According to DFT (r2SCAN), AgCuAsO4 (space group I-4, No. 82) has a largest single-site spin moment (m_max) of 0.660 Bohr magnetons.

At the DFT (r2SCAN) level, a neutral hafnium-on-indium antisite defect in HfNbIn (space group I4mm, No. 107) (supercell size: 27 atoms) shows an average DOS within approximately ±0.4 eV of the Fermi level of 0.888 states/eV per atom.

At the DFT (LDA) level, K2MnH6 (space group Fm-3m, No. 225) (remark: doubtful: it includes the strain energy of another functional's geometry) shows a heat of formation of -0.14 eV atom⁻¹.

At the hybrid DFT (HSE06) level, a neutral aluminum vacancy (site 2 of 4) in Ga2Al4AsSb5 (space group P3m1, No. 156) (supercell size: 36 atoms) (remark: doubtful: a hybrid seldom loses a moment, so this one has probably kept a false state from its start) shows a calculated highest occupied to lowest unoccupied eigenvalue gap of 0.000 eV, a M_tot per cell of 0.000 Bohr magnetons and a largest single-site spin moment (m_max) of 0.000 Bohr magnetons.

According to vdW-DF-C09, a lanthanum-for-calcium substitution (14-fold site) in Ca3Pd2 (space group R-3, No. 148) (substituted fraction x = 1/18) (remark: doubtful: it includes the strain energy of another functional's geometry) has a substitutional energy of -0.02 eV.

At the r2SCAN+rVV10 level, the (110) surface of RhCo4Al5 (space group P4/mmm) (8.1 Å film) shows a workfunction of 5.00 eV.

At the hybrid DFT (HSE06) level, a palladium-for-silver substitution in AgInGa5 (space group P4/mmm, No. 123) (substituted fraction x = 1/8) shows a substitutional energy of -1.49 eV.

Experimentally, AlAs (F-43m) has an electron mass of 0.71 m_e (low temperature). According to r2SCAN+rVV10, wurtzite aluminium arsenide (space group P63mc, No. 186) has an electron effective mass m* of 0.31 mₑ.

According to vdW-DF3-opt1, the (101) face of BaLa2O2 (space group I4/mmm, No. 139) (4.1 Å thick film) has a workfunction of 2.44 eV.

At the DFT (r2SCAN) level, Na substituting for V in V (space group Im-3m) (1 in 32) shows a cell parameter a of 3.000 Å, a mean dopant-site bond length (CN = 8) of 2.735 Å and a volume change per atom of 1.732 %.

According to r2SCAN+SOC, PtZn2Al (space group P63/mmc, No. 194) has an average DOS within approximately ±0.4 eV of the Fermi level of 0.215 states/eV per atom.

At the hybrid DFT (HSE06) level, the (0001) face of AuAl (space group P63/mcm, No. 193) (7.1 Å thick film) (remark: doubtful: it includes the strain energy of another functional's geometry) shows an E_surf of 1.02 J/m².